Simulation summary

Q: What does r²SCAN give for hydrogen interstitial (H_i) in a-In-Hf-Zn-O with In:Hf:Zn = 3:1:2 (site-averaged, O coordination: 1 In + 1 Hf + 2 Zn) (remark: a learned potential made the glass; not checked against measurements)?
A: The site energy relative to the O-site mean in charge state +1 is 0.07 eV.

Q: What does r²SCAN give for interstitial H in amorphous In-Sn-Zn oxide (In:Sn:Zn = 3:1:2) (mean over O sites bonded to 2 In + 1 Sn) (remark: a learned potential made the glass; not checked against measurements)?
A: The site energy relative to the O-site mean in charge state +1 is -0.17 eV.

Task: estimate the r²SCAN result for interstitial H in amorphous In-Sn oxide (In:Sn = 5:1) (mean over O sites bonded to 2 In + 2 Sn) (remark: a learned potential made the glass; not checked against measurements).
Answer: site energy relative to the O-site mean in charge state +1 0.47 eV